{"compound": "TiO(OH)₂·H₂O", "space_group": "Cm, #8", "method": "r2SCAN+rVV10", "formation energy from the elements [eV atom⁻¹]": -1.78}